SrZr(BO₃)₂ (No. 148) by r²SCAN+rVV10 => enthalpy of formation -3.21 eV per atom
Na2TiP2 (Ibam), (010) surface, atoms: as cut, against: CdTe by r²SCAN+rVV10 => IE (semilocal DFT) 3.24 eV, semilocal electron affinity χ = E_vac − E_C 2.70 eV
Ag2ZnSiS4 (Pc) by the study of doping limits (r²SCAN+rVV10, against HSE06's band edges) => n-type doping limit below the conduction band minimum 1.239 eV, Fermi-level limit for hole doping, measured upward from the top of the valence band 0.33 eV
Ti₃Te₂ (No. 139) by r²SCAN+D4 => V/N 22.3 Å³ per atom